Q: What does r²SCAN+rVV10 give for C6H7ClIN (space group No. 29)?
A: The quadrupole coupling size (I) is 1869 MHz, the highest NQR line (I) is 559 MHz, the field gradient Vzz (Cl) is -1.57 ×10²¹ V/m², the field gradient's asymmetry (Cl) is 0.99, the quadrupole coupling size (Cl) is 3.10 MHz and the highest NQR line (Cl) is 1.79 MHz.